crystal & space group & system & functional & remark & result \\
\hline
Sn3ZnAg4Sr2 & C222, no. 21 & La(Sr) center, 1 in 6 & PET-OMat-S (machine-learned potential) & - & energy of substitution -0.45 eV \\
RuLa6Te5 & C2/m, no. 12 & (1 0 0) face, 11.0 Å film & PET-OMat-S (machine-learned potential) & - & γ_surf 0.66 J/m² \\
PdBaSbO6 & P312, no. 149 & - & OFR2 & doubtful: it includes the strain energy of another functional's geometry & formation energy from the elements -1.45 eV/atom \\
ordered HfSe1.25S0.75 & Pm, no. 6 & - & rVV10 & - & V/N 25.0 Å³/atom \\
ordered Hf0.5Ti0.5N & R3m, no. 160 & B(i)^{×} center, 28-atom cell & TASK & - & electronic density of states near the Fermi level (within about 0.4 eV) 0.332 states/eV per atom \\
RuCoGaGe & F-43m & (110) surface, 4.2 Å film & PBEsol & - & electronic density of states near the Fermi level (within about 0.2 eV) 1.265 states/eV per atom; degree of spin polarisation around EF -54.13 %; largest on-site spin moment 0.831 μB \\
ScLaC & Pmmn, no. 59 & - & HSE06 & - & electronic density of states near the Fermi level (within about 0.4 eV) 0.588 states/eV per atom \\
ordered Hf0.8Ti0.2N & I4/m, no. 87 & (1 0 0) face, 10.6 Å film & HSE06 & - & vacuum work function 2.20 eV \\
Ir6RuV & P4/mmm, no. 123 & Ir(Ru)^{×} center, 32-atom cell, from the pure elements & PBEsol & - & formation enthalpy 0.12 eV \\
Pt3Ni & Pmmm & (110) surface, 6.6 Å film & PBEsol+DMFT & - & calculated energy band gap 0.00 eV \\
AgMg3Sr4 & P4/mmm, no. 123 & (1 1 0) face, 5.7 Å film & HSE06 & - & vacuum work function 2.62 eV \\
Mo6NbTaTi & Fmm2, no. 42 & (1 0 0) face, 9.1 Å film & PBEsol & doubtful & electronic density of states near the Fermi level (within about 0.2 eV) 0.996 states/eV per atom \\
MnKF6 & R-3m, no. 166 & - & HSE06 & - & largest on-site spin moment 2.433 μB \\
AlFe8 & I4/mmm, no. 139 & Pt(Fe) center (next to 1 Al and 13 Fe), 1 in 24 & MACE-MPA-0 (machine-learned potential) & - & energy of substitution -0.13 eV \\
Al5Ni2RuTi2 & P4/mmm, no. 123 & - & r2SCAN & - & electronic density of states near the Fermi level (within about 0.2 eV) 0.547 states/eV per atom \\
CoPtNi2 & I4/mmm & - & EAM (force field) & - & bulk modulus K 204 GPa \\